{"compound": "HgZnSeTe", "space_group": "Pmn21", "method": "PET-OMAD-S (machine-learned potential)", "bulk modulus K [GPa]": 48}
{"compound": "La2TaNbO8", "space_group": "C2", "method": "SevenNet-l3i5 (machine-learned potential)", "bulk modulus K [GPa]": 110}